Computed values

Formula, Symmetry, Functional, E_form [eV/atom], experiment
TlAg₃O₃, No. 176, r2SCAN, -0.23, -
MoAl₆, No. 63, r2SCAN, -0.11, -
TaMo₃B₂C₂, No. 38, r2SCAN, -0.47, -
SrReO3, Imma, r2SCAN, -2.31, -
magnesium selenide, No. 194, r2SCAN+rVV10, -1.41, "MgSe (NaCl type (B1), Fm-3m): formation enthalpy = -272 kJ/mol, or -1.41 eV/atom (298 K)"
La₃Au₃As₄, No. 12, r2SCAN, -1.11, -
Ba₂ZnB₆O₁₂, No. 148, r2SCAN, -2.71, -
TlAuF₄, No. 83, r2SCAN, -1.52, -
Rb2Mn5S6, Cm, r2SCAN, -1.20, -
(C₂N₄Cl₂)(Cl₂), No. 2, rev-vdW-DF2, 0.22, -
TaNi₈, No. 139, PBE, -0.17, -
NH₄H₂PO₂, No. 67, PBE, -0.79, formation enthalpy = -180 kcal/mol (298 K)
magnesium carbonate, No. 198, r2SCAN, -2.10, "MgCO3 (magnesite, R-3c): formation enthalpy = -1095.8 kJ/mol (298.15 K)"
MoPO₄, No. 62, r2SCAN+U, -2.33, -
Rb₉K₂₈Cl₃₇, No. 115, r2SCAN, -2.19, -
Ta₃Mn₈Al₅, No. 221, r2SCAN, -0.24, -
CsNi₂As₂, No. 139, r2SCAN+rVV10, -0.46, -
Li₂(N₃)Cl, No. 131, PBE, -0.69, -
Cs₂RbYI₆, No. 225, r2SCAN, -1.71, -
LiRuSe2, Cm, r2SCAN, -0.62, -
PbFeO₃, No. 221, r2SCAN, -1.33, -
Na₆Li₆Mg, No. 191, r2SCAN, 0.09, -
CsMn₂P₂, No. 139, PBE, -0.49, -
NbMnRh2, Fm-3m, r2SCAN, -0.47, -
YCo₄B₄, No. 137, r2SCAN, -0.42, -
ordered Hf₀.₅Ti₂.₅Sb, No. 115, PBE, -0.34, -
ZnSi₄P₄Br₂, No. 166, r2SCAN+rVV10, -0.37, -
LiCoAlH₅, No. 129, r2SCAN, -0.23, -
LiCaAl₃N₄, No. 88, r2SCAN+rVV10, -1.44, -
Cs₃Au(CN)₂, No. 164, r2SCAN, -0.36, -
KNiBr₃, No. 62, r2SCAN+rVV10, -1.16, -
Cr₂V₃Se₆, No. 12, r2SCAN, -0.94, -